Simulation summary

hydroxylated monoclinic ZrO2(-111), with 4.5 bridging OH per nm², reaction O-H* + HfCp2Me2 → O-Hf(C5H5)Me2* + CpH (HfCp2Me2 = bis(cyclopentadienyl)dimethylhafnium), 1.33 nm² cell
functional: r2SCAN+rVV10
remark: this method missed its lab check on barriers; a lower path may exist; includes a rearrangement of the surface
activation barrier from the adsorbed state: 0.75 eV

otherwise H-saturated Si(001)(2×1), reaction H2O(g) → OH* + H* (dissociative adsorption) at the two atoms of one dimer (bare Ge and bare Ge), periodic surface cell, 2.36 nm²
functional: rev-vdW-DF2//r2SCAN+rVV10
remark: r2SCAN+rVV10 missed its lab check on barriers
activation energy from the adsorbed state: 0.71 eV
ΔE‡ measured from the infinitely separated reactants: 0.20 eV
reverse barrier: 1.38 eV

methylated amorphous SiO2 (a model of SiOCH), with 2.8 Si-CH3 and 1.4 OH per nm², reaction EtSH → SEt* + H* (by S-H scission, opening one of the surface's Si-O bonds; EtSH = ethanethiol), 1.45 nm² cell
functional: HSE06-D3(BJ)//r2SCAN+rVV10
remark: r2SCAN+rVV10 missed its lab check on barriers; one patch of a glass that a learned potential made; the slab may have a lower form
activation barrier from the adsorbed state: 1.51 eV
transition-state level, with the zero of energy at the separated reactants: 0.80 eV

otherwise bare Si(001)-(2×1), reaction I* + H* → HI(g) (recombinative desorption) at neighbouring atoms of two dimers in one row (Si-I and Si-H), periodic surface cell, 2.36 nm²
functional: HSE06-D3(BJ)//r2SCAN+rVV10
remark: r2SCAN+rVV10 missed its lab check on barriers; a bare dimer is flat rather than buckled in some state; no saddle was found; the reference surface relaxed to a lower form
activation energy barrier (Ea): 2.88 eV

diamond (111) face with all other surface sites capped by H atoms, reaction C2H4(g) → C2H4* (addition to dangling bonds; one C atom bonds to the bare site) at a bare C atom, H on an adjacent C, 0.88 nm² surface cell
functional: HSE06-D3(BJ)//r2SCAN+rVV10
remark: r2SCAN+rVV10 missed its lab check on barriers; a barrierless path may exist
activation energy from the adsorbed state: 0.31 eV
ΔE‡ measured from the infinitely separated reactants: 0.10 eV
reverse barrier: 0.78 eV
energetic span of the reaction path (largest rise from any state to a later one): 0.31 eV

YF3 (010), ligand transfer F* + Hacac → acac* + HF, which hands acac to a top Y atom (originally bonded to 8 F), 1.66 nm^2 surface supercell
functional: HSE06-D3(BJ)//r2SCAN+rVV10
remark: r2SCAN+rVV10 missed its lab check on barriers
activation energy from the adsorbed state: 0.52 eV
relative energy of the transition state, with the separated reactants as zero: -0.73 eV
reverse activation barrier relative to the adsorbed products: 0.19 eV
overall barrier height with desorption, max(Ej − Ei) for state j after state i: 1.13 eV

clean ruthenium (0001) surface, reaction C3H7O* → C3H6 + O* + H* at a full inhibitor layer of isopropanol (bound by iPrOH → C3H7O* + ½ H2; 3.8 per nm²), simulation cell cross-section 1.57 nm²
functional: optB88-vdW//r2SCAN+rVV10
remark: r2SCAN+rVV10 missed its lab check on layers' densities and losses; the saddle may be that of another motion
kinetic barrier: 1.11 eV

HfF4 (100), ligand transfer F* + HCl → Cl* + HF, which hands Cl to a top Hf atom (originally bonded to 6 F), 1.52 nm^2 surface supercell
functional: RPBE//r2SCAN+rVV10
remark: r2SCAN+rVV10 missed its lab check on barriers
activation energy from the adsorbed state: 0.36 eV
relative energy of the transition state, with the separated reactants as zero: 0.51 eV
reverse activation barrier relative to the adsorbed products: 0.08 eV
overall barrier height with desorption, max(Ej − Ei) for state j after state i: 0.51 eV

otherwise clean Si(001)-2×1 with one C atom occupying the closest equivalent top site that is not bonded to the site, reaction SiH3* → SiH2* + H* (decomposition of an adsorbed fragment; the group's H moves to a surface Si atom that is three or more bonds from its site, and its Si atom bonds to a surface Si atom that is bonded to its site) at the two atoms of one dimer (Si-SiH3 and Si-H), periodic surface cell, 2.36 nm²
functional: r2SCAN+rVV10
remark: this method missed its lab check on barriers; a bare dimer is flat rather than buckled in some state; a lower path may exist; a spin crossing wasn't calculated; a structure isn't fully relaxed; its electronic state is in doubt
activation energy barrier (Ea): 0.94 eV

amorphous InGaZnO4 with 6.9 OH per nm², reaction O-H* + Hf(NMe2)4 → O-Hf(NMe2)3* + HNMe2 (first ligand exchange), 1.16 nm² cell
functional: RPBE//r2SCAN+rVV10
remark: r2SCAN+rVV10 missed its lab check on barriers; a barrierless path may exist; a higher saddle may lie on the way; a lower path may exist; a more strongly bound state lies off this path; one patch of a glass that a learned potential made
activation energy from the adsorbed state: -0.78 eV

five-coordinate site of GaF3(01-12), ligand transfer F* + SiHCl(CH3)2 → Cl* + SiHF(CH3)2, which hands Cl to a top Ga atom (originally bonded to 5 F), 2.01 nm^2 surface supercell
functional: HSE06-D3(BJ)//r2SCAN+rVV10
remark: r2SCAN+rVV10 missed its lab check on barriers
activation energy from the adsorbed state: 0.50 eV
relative energy of the transition state, with the separated reactants as zero: -0.55 eV
reverse activation barrier relative to the adsorbed products: 0.70 eV

H-covered 2×2 GaP(001) surface, reaction Ga(CH3)3(g) + H* → Ga(CH3)2* + CH4(g) (exchange with a surface group; the molecule's C atom bonds to the surface group's H atom, and the rest of the molecule stays on the surface) at a surface P atom, one H atom per surface dimer, 1.18 nm² supercell
functional: RPBE//r2SCAN+rVV10
remark: not checked against measurements
activation energy from the adsorbed state: 1.03 eV
ΔE‡ measured from the infinitely separated reactants: 1.13 eV
Ea,rev (from adsorbed products): 1.38 eV
overall kinetic barrier for reaction and desorption (largest cumulative climb between any state and a later one): 1.13 eV

bare tetragonal SrTiO3(001), SrO-ended, etch step *Sr + *OH + HF(g) → *Sr-F + H2O(g) (HF turning OH into H2O, with its F going to Sr; once the site has reacted with 1 HF), 1.21 nm² cell
functional: r2SCAN+rVV10
remark: not checked against measurements; a higher saddle may lie on the way; a lower path may exist; the saddle covers only a later part of the step
ΔE‡ relative to the initial state: 0.18 eV
relative energy of the transition state, with the separated reactants as zero: -1.12 eV
overall barrier height with desorption, max(Ej − Ei) for state j after state i: 1.06 eV

clean Si(001)-2×1, strained by +1.5% in its plane, reaction P (adatom) + Si (top layer) → P (top layer) + Si (adatom) (an adatom's exchange into the top layer), 2.44 nm² cell
functional: HSE06-D3(BJ)//r2SCAN+rVV10
remark: not checked against measurements; a bare dimer is flat rather than buckled in some state; on this stretched face a flat dimer may be lower
activation energy barrier (Ea): 0.94 eV
reverse barrier: 0.34 eV

otherwise adsorbate-free Si0.75Ge0.25(001) 2×1 surface, epitaxially strained to Si (−1.0%), reaction H* + H* → H2(g) (recombinative desorption) at neighbouring atoms of two dimers in one row (Si-H and Ge-H), periodic surface cell, 2.36 nm²
functional: r2SCAN+rVV10
remark: this method missed its lab check on barriers; one random arrangement of the alloy
activation energy barrier (Ea): 1.66 eV
Ea,rev (from adsorbed products): 0.41 eV

bare Mo(110), reaction HfCpCl3 → C5H4Cl3Hf* + H* (by C-H scission; HfCpCl3 = trichloro(cyclopentadienyl)hafnium), 1.12 nm² cell
functional: rev-vdW-DF2//r2SCAN+rVV10
remark: r2SCAN+rVV10 missed its lab check on barriers; a lower path may exist; other bonds change too; the adsorbed molecule has a nearly broken bond
activation barrier from the adsorbed state: 0.42 eV

bare W(110), reaction Ta(NMe2)5 → Ta(NMe2)4* + NMe2* (Ta(NMe2)5 = pentakis(dimethylamido)tantalum), 1.13 nm² cell
functional: r2SCAN+rVV10
remark: this method missed its lab check on barriers; the adsorbed molecule has a nearly broken bond
activation barrier from the adsorbed state: 0.09 eV

amorphous WO3 with 4.1 OH per nm² (a model of tungsten's native oxide), reaction Ru(C6H6)(chd) → Ru(C6H6)* + chd (Ru(C6H6)(chd) = (benzene)(1,3-cyclohexadiene)ruthenium), 1.46 nm² cell
functional: optB88-vdW//r2SCAN+rVV10
remark: r2SCAN+rVV10 missed its lab check on barriers; a lower path may exist; from a constrained structure, not a true saddle; its electronic state is in doubt; may be too low, as electrons probably enter the slab's coarsely sampled conduction band; one patch of a glass that a learned potential made
activation barrier from the adsorbed state: 1.55 eV
transition-state level, with the zero of energy at the separated reactants: 0.40 eV

a-HfO2 with a surface OH coverage of 6.7 per nm², reaction C6H11O* + H2O → C6H12O + OH* at a full inhibitor layer of 3-hexyne (bound by hexyne + H* → C6H11*; 2.5 per nm²), simulation cell cross-section 1.19 nm²
functional: ωB97M-V//r2SCAN+rVV10
remark: r2SCAN+rVV10 missed its lab check on layers' densities and losses; one patch of a glass that a learned potential made
activation barrier from the adsorbed state: 0.96 eV
transition-state level, with the zero of energy at the separated reactants: -0.06 eV
ΔE_rxn (separated reactants → adsorbed products): -0.22 eV
ΔE_rxn (separated reactants → separated products): 0.55 eV
gaseous product desorption energy: 0.77 eV

a-Al2O3 with a surface OH coverage of 7.2 per nm², reaction HfCp2Me2 → Hf(C5H5)2Me* + Me* (HfCp2Me2 = bis(cyclopentadienyl)dimethylhafnium), simulation cell cross-section 1.11 nm²
functional: ωB97M-V//r2SCAN+rVV10
remark: r2SCAN+rVV10 missed its lab check on barriers; includes a surface proton's move; one patch of a glass that a learned potential made; other bonds change too; the slab has a lower form
activation barrier from the adsorbed state: 1.21 eV

bare (010) surface of α-MoO3, ligand transfer O* + SiF4 → O-SiF3* + F*, which hands F to a top Mo atom (originally bonded to 6 O), 1.29 nm^2 surface supercell
functional: r2SCAN+rVV10
remark: not checked against measurements; a lower path may exist; the slab may be too thin
activation energy from the adsorbed state: 1.24 eV
relative energy of the transition state, with the separated reactants as zero: 0.91 eV
reverse barrier: 0.42 eV
effective barrier, defined as the largest rise from any state to a later state: 1.24 eV

amorphous Si2N2O with 1.7 NH2, 3.4 OH and 3.4 NH per nm², reaction O-H* + SiH3Cl → O-SiH3* + HCl, 1.18 nm² cell
functional: rev-vdW-DF2//r2SCAN+rVV10
remark: r2SCAN+rVV10 missed its lab check on barriers; its edge-sharing tetrahedra may be unusually reactive; one patch of a glass that a learned potential made; the slab has a lower form
activation barrier from the adsorbed state: 0.64 eV
transition-state level, with the zero of energy at the separated reactants: 0.26 eV

2×2 Al adatom structure of clean AlN(000-1), reaction H2O(g) → OH* + H* (dissociative adsorption; OH goes to the Al adatom and H to the N rest atom) at an adatom and the nearest rest atom (bare Al and bare N), periodic surface cell, 1.00 nm²
functional: r2SCAN+rVV10
remark: this method missed its lab check on barriers
activation energy from the adsorbed state: 0.05 eV
ΔE‡ measured from the infinitely separated reactants: -1.46 eV
reverse barrier: 2.33 eV
energetic span of the reaction path (largest rise from any state to a later one): 0.05 eV

Cu2O(100) with 5.6 bridging OH/nm² (model of native copper oxide), reaction Mo(NMe2)4 → Mo(NMe2)3* + NMe2* (with further changes of bonds; Mo(NMe2)4 = tetrakis(dimethylamido)molybdenum), simulation cell cross-section 1.43 nm²
functional: rev-vdW-DF2//r2SCAN+rVV10
remark: r2SCAN+rVV10 missed its lab check on barriers; a lower path may exist; its electronic state is in doubt
activation barrier from the adsorbed state: 0.82 eV
transition-state level, with the zero of energy at the separated reactants: -0.05 eV

clean TiN(100), reaction [C5H7O2]* + Ru(tmm)(CO)3 → [C5H7O2]Ru(tmm)(CO)2* + CO (Ru(tmm)(CO)3 = tricarbonyl(trimethylenemethane)ruthenium) at a full inhibitor layer of acetylacetone (enol) (bound by Hacac → C5H7O2* + ½ H2; 3.4 per nm²), simulation cell cross-section 1.78 nm²
functional: rev-vdW-DF2//r2SCAN+rVV10
remark: not checked against measurements; from a constrained structure, not a true saddle; its electronic state is in doubt
activation barrier from the adsorbed state: 5.37 eV

clean cobalt (0001) surface, reaction AlMe2(OiPr) → AlCH3* + CH3* + C3H7O* (in which further bonds part too; AlMe2(OiPr) = isopropoxodimethylaluminium), simulation cell cross-section 0.84 nm²
functional: RPBE//r2SCAN+rVV10
remark: r2SCAN+rVV10 missed its lab check on barriers; a higher saddle may lie on the way; a lower path may exist; other bonds change too
activation barrier from the adsorbed state: 1.00 eV
transition-state level, with the zero of energy at the separated reactants: 0.97 eV
largest step barrier relative to a minimum on the path: 1.03 eV

adsorbate-free wurtzite ZnO(10-10), ligand transfer O* + SF4 → O-SF3* + F*, which hands F to a top Zn atom (originally bonded to 3 O), 1.34 nm^2 surface supercell
functional: HSE06-D3(BJ)//r2SCAN+rVV10
remark: not checked against measurements
activation energy from the adsorbed state: 0.03 eV
relative energy of the transition state, with the separated reactants as zero: -1.24 eV
reverse barrier: 0.07 eV
effective barrier, defined as the largest rise from any state to a later state: 0.03 eV

amorphous phase of Zn2SiO4, reaction Si-O + H2O → Si-OH + H-O of one molecule with one Si-O bond, one typical bond, r(Si–O) = 1.66 Å, CN(attacked Si) = 4 O, CN(leaving O) = 2 Si + 1 Zn, θ at O = 120°, 121° relative to the bond
functional: PBE0-D3(BJ) on r2SCAN+rVV10 geometries
remark: barely checked against measurements; a learned potential made the glass; other bonds change too; probably about 0.2 eV too low, to judge by coupled cluster on molecules; the search is unsure in glasses with a metal; the highest of 2 saddles; includes the molecule's move from another atom, where it may react more easily
transition-state energy above the molecule's lowest state beside the bond: 1.50 eV

β-ZrF4(100) surface, ligand transfer F* + Si(CH3)4 → CH3* + SiF(CH3)3, which hands CH3 to a top Zr atom (originally bonded to 6 F), 1.54 nm^2 surface supercell
functional: rev-vdW-DF2//r2SCAN+rVV10
remark: r2SCAN+rVV10 missed its lab check on barriers; a lower path may exist
activation energy from the adsorbed state: 1.49 eV
relative energy of the transition state, with the separated reactants as zero: 1.13 eV
reverse activation barrier relative to the adsorbed products: 1.11 eV
overall barrier height with desorption, max(Ej − Ei) for state j after state i: 1.49 eV

fluorinated silicate glass (SiOF) containing 7 at.% F (Si36F8O68 cell), reaction Si-F + H2 → Si-H + HF of one molecule with one Si-F bond, for the bond with the lowest-energy transition state found
functional: rev-vdW-DF2 on r2SCAN+rVV10 geometries
remark: barely checked against measurements; the glass is a bond-switching model; probably about 0.2 eV too low, to judge by coupled cluster on molecules
transition-state energy above the molecule's lowest state beside the bond: 2.48 eV

CoCl2 (10-14), ligand transfer Cl* + Zn(C2H5)2 → C2H5* + ZnCl(C2H5), which hands C2H5 to a top Co atom (originally bonded to 5 Cl), 1.49 nm^2 surface supercell
functional: rev-vdW-DF2//r2SCAN+rVV10
remark: r2SCAN+rVV10 missed its lab check on barriers; a lower path may exist; a spin crossing wasn't calculated
activation energy from the adsorbed state: 0.62 eV
relative energy of the transition state, with the separated reactants as zero: -0.08 eV

(0001) face of beta-Si3N4 carrying 6.0 NH2 and 6.0 NH groups per square nanometer, etch step (*N)2(*NH)ZrF + H2O(g) → (*N)2ZrF(OH)···*NH2 (H2O adding across the Zr-N back bond (to *NH); Zr in place of the reacting Si atom; the site also has a dative bond to *NH), supercell cross-section 1.50 nm²
functional: r2SCAN+rVV10
remark: this method missed its lab check on barriers
activation energy from the adsorbed state: 0.44 eV
transition-state energy minus the sum of the isolated reactant energies: -0.37 eV
reverse barrier: 0.77 eV